Calculated properties

Crystal; Space group; System; Theory; Remark; Result
Zr6ON; R32; (10-11)-oriented surface, top layer a half layer of Zr, then Zr and O; r2SCAN meta-GGA; -; vacuum work function 3.18 eV
Ru9Zn7Sb8; Fm-3m; dilute Al solute; r2SCAN meta-GGA; "it replaces Zn; with a chemical potential of -0.28 eV for the replaced atom"; dissolution energy from the elemental solute -1.22 eV
Sr5P3O12F; P6_3/m; (10-10)-oriented surface, top layer SrO2, then Sr2O and, on the other side, top layer Sr, then O; r2SCAN meta-GGA; -; "average surface energy of the two slab faces 1.05 J/m²; height of occupied surface states above the valence-band maximum (VBM) 1.01 eV; E_CBM − E_SS (lowest unoccupied surface state) 0.89 eV; azimuthally averaged mean surface stress (tensile > 0) -0.2 N/m"
Sn2GeF8; C2/m; -; r2SCAN+rVV10; -; "layer thickness between outermost atomic planes 3.00 Å; bulk layer spacing d 5.12 Å; minimum interlayer atom–atom distance 3.17 Å"